{"formula": "monoclinic Zn3TeSe2", "sg": "Cc", "case": "interstitial Li (Li_i)", "xc": "the study of a defect (r²SCAN+rVV10, against HSE06's band edges)", "defect formation energy at mid-gap under the most favorable growth conditions [eV]": 0.65, "interstitial E_f at EF = Eg/2 (elemental chemical potential) [eV]": -0.66}
{"formula": "tetragonal ZnBeGe2As4", "sg": "I-42m", "case": "Si on the As site (Si_As)", "xc": "the study of a defect (r²SCAN, against HSE06's band edges)", "defect formation energy at mid-gap under the most favorable growth conditions [eV]": 1.29}
{"formula": "trigonal HfSe2 (hafnium diselenide)", "sg": "P-3m1", "case": "Cl on the Se site (Cl_Se)", "xc": "the study of a defect (r²SCAN+rVV10, against HSE06's band edges)", "defect formation energy at mid-gap under the most favorable growth conditions [eV]": -0.26}
{"formula": "In4AsP3", "sg": "P-43m", "case": "interstitial Cl", "xc": "the study of a defect (r²SCAN+rVV10, against HSE06's band edges)", "defect formation energy at mid-gap under the most favorable growth conditions [eV]": 2.48, "interstitial E_f at EF = Eg/2 (elemental chemical potential) [eV]": 0.77}
{"formula": "orthorhombic Sr2SnO4 (strontium orthostannate)", "sg": "Cmce", "case": "interstitial H (H_i)", "xc": "the study of a defect (r²SCAN, against HSE06's band edges)", "defect formation energy at mid-gap under the most favorable growth conditions [eV]": 0.47}
{"formula": "InAs (indium arsenide)", "case": "Co on the In site (Co_In)", "xc": "the study of a defect (r²SCAN+rVV10, against HSE06's band edges)", "defect formation energy at mid-gap under the most favorable growth conditions [eV]": 1.47}
{"formula": "orthorhombic calcium titanate", "sg": "Pnma", "case": "interstitial Pd (Pd_i)", "xc": "the study of a defect (r²SCAN, against HSE06's band edges)", "defect formation energy at mid-gap under the most favorable growth conditions [eV]": 2.98, "interstitial E_f at EF = Eg/2 (elemental chemical potential) [eV]": 2.98}
{"formula": "MgCdSi2P4", "sg": "I-4", "case": "Cu on Cd's site", "xc": "the study of a defect (r²SCAN, against HSE06's band edges)", "defect formation energy at mid-gap under the most favorable growth conditions [eV]": 0.59, "ΔHf of the defect at EF = E_VBM + Eg/2 on its energetically preferred site, in its most favorable growth limit [eV]": 0.59}